[PBEsol] amorphous SiO2 surface with 4.1 OH groups per nm², band of the antisymmetric C-H stretch of CH2 bonded to C and O (mixed with the antisymmetric C-H stretch of CH3 bonded to C; one mode per cell) at the reacting site after the step O-H* + SiMe3(OEt) → O-SiMe2(OEt)* + CH4, cell covering 1.5 square nanometres (remark: one small patch, and a learned potential made the glass; the product may have lower forms): avg. bond length (stretching bonds) = 1.105 Å